First-principles data

rhombohedral titanium(III) fluoride | revPBE | spin moment of Ti 0.73 μB
spinel LiTi2O4 (Fd-3m) | r2SCAN0 | spin moment of Ti 0.66 μB
A15 Ti3Ir (Pm-3n) | B3LYP | spin moment of Ti 0.37 μB
hexagonal pentatitanium trisilicide | MS2 | spin moment of Ti 0.00 μB
CsCl-type nickel titanium | OFR2 | spin moment of Ti 0.00 μB | spin moment of Ni 0.00 μB
B19 PdTi (Pmma, No. 51) | AM05 | spin moment of Ti 0.00 μB
Au2Ti (I4/mmm, No. 139) | GGA-PBE | spin moment of Ti 0.46 μB
Magnéli phase tetratitanium heptoxide | SCAN | spin moment of Ti 0.29 μB